## tetragonal CuZrGe<sub>2</sub> (P4/nmm, tetragonal), (112) surface
RPBE results
adsorption energy of whole CO2 in RPBE: -0.15 eV

## monoclinic GaSm<sub>2</sub>Ge (P2<sub>1</sub>/m, monoclinic), (10-1) surface
RPBE results
adsorption energy of whole CO2 in RPBE: -1.62 eV

## TiGa2 (I41/amd), (116) surface
RPBE results
adsorption energy of whole CO2 in RPBE: -1.05 eV

## ZrCuZn5 (Pnma), (011) surface
RPBE results
adsorption energy of whole CO2 in RPBE: -0.64 eV